crystal; space group; case; theory; remark; result
rhombohedral Ag2TeCl6; R-3, rhombohedral; biaxial ε∥ = +1%, (11-20) plane; LDA; -; theoretical energy gap 2.32 eV
monoclinic HgCdBeS3; Cm, monoclinic; -; PBEsol; -; electron band mass 0.15 m0
monoclinic Te2O2SeS; Pm, monoclinic; biaxial ε∥ = +2%, (001) plane; SevenNet-l3i5+D3(BJ) (machine-learned potential); doubtful: it relaxed to a cell whose proportions differ from the given one's by over 8%; "E(ε) − E(0) 2.560 meV per atom; half-trace of the in-plane stress tensor (compression negative) 1.135 GPa"
rhombohedral Sn6NiCo; R-3, rhombohedral; -; rev-vdW-DF2; doubtful: it includes the strain energy of another functional's geometry; formation enthalpy -0.04 eV/atom